DFT results

r²SCAN predicts that Mg4Pd2Ga5 (P2/m) has a B0 of 69 GPa.